InGa2BAs4 (R3m, no. 160) by PBEsol → volume 21.7 Å³ per atom
(11-20) Ni3Ga2Al surface (P-3m1, no. 164), 8.1 Å thick film by HSEsol → work function 4.92 eV
half-Heusler TiPtGe (F-43m) by HSE06 → theoretical widest gap near the Fermi level 1.659 eV, theoretical gap between filled and empty levels 1.659 eV
chalcopyrite ZnGeP2 (I-42d), Ir substituting for Zn, 1 in 8 by PBEsol (remark: doubtful) → substitution energy 0.74 eV
La3Y5S8 (R-3m), neutral Y vacancy (site 2 of 3), 32-atom cell by HSE06 → density of states within about 0.4 eV of the Fermi level 0.349 states/eV per atom
HfNb7C6Si2 (P3m1), W substituting for Nb (site 5 of 7), 3.57% W by MGGAC (remark: doubtful: a reported test of magnetic order or of stability may not show what is said of it) → density of states within about 0.4 eV of the Fermi level 0.367 states/eV per atom
PtNb2S6, neutral vacant sulfur site (Va_S) (site 1 of 3) in a sheet, periodic cell with 27 atoms by HSE03 → density of states within about 0.4 eV of the Fermi level 0.200 states/eV per atom
SrRh2SiAs (I4mm), neutral H interstitial, 25-atom cell by r2SCAN → largest shift of a host atom 0.094 Å
SrTiSi2O7 (Cmcm, no. 63), indium atom occupying a titanium lattice site (In_Ti), site fraction 1/4 by r²SCAN+rVV10 → net spin moment of the cell 1 μB, largest spin moment on one atom 0.870 μB
CsBi2F7, (100) film, with a thickness of about 7 Å, orientation given in the ordered crystal's own axes by PBEsol → ionization energy 6.58 eV
RuN2 (ruthenium dinitride) (Pnnm, no. 58), vanadium atom occupying a ruthenium lattice site, site fraction 1/8 by r2SCAN → density of states within about 0.4 eV of the Fermi level 0.508 states/eV per atom, spin polarisation near the Fermi level 7.56 %, net spin moment of the cell 1.386 μB, largest spin moment on one atom 1.199 μB
ZnSe (zinc selenide) (Pmmn, no. 59), (1 0 0) slab, 8.0 Å thick film by SCAN+rVV10 (remark: doubtful: it includes the strain energy of another functional's geometry) → surface energy 0.45 J/m²; vs experiment: ZnSe (F-43m): surface energy = 0.6 J/m² ((110) face, fracture energy, fracture experiments)
BaPtAuBiSb (P21/m, no. 11) by r2SCAN → lattice constant a 4.950 Å, lattice constant b 4.900 Å, lattice constant c 10.91 Å, density 10.80 g/cm³, mean distance to the nearest neighbour 2.911 Å, β of the conventional cell 91.51 °
Ba2OsHO6 (Cm, no. 8) by HSE12s (remark: not the ground state) → theoretical gap between filled and empty levels 1.673 eV, largest spin moment on one atom 0.467 μB
MgVO3 (Cmcm, no. 63), manganese atom occupying a vanadium lattice site (Mn_V), site fraction 1/8 by r²SCAN+rVV10 → net spin moment of the cell 10 μB, largest spin moment on one atom 3.116 μB
(0 0 1) RhNi4Cu4 surface (I4/mmm, no. 139), 7.0 Å thick film by HSE06 (remark: doubtful) → magnetic moment 0.46 μB per atom